Simulation summary

HfO2 (space group Pca21), Y on Hf's site next to Zr on Hf's site, charge +1, spin 1, about C1 symmetry; DFT-HSE06 (remark: the electron may be partly the host's own); total hafnium spin population -0.08 electrons; total oxygen spin population 2.07 electrons; total yttrium spin population 0.00 electrons; total zirconium spin population 0.00 electrons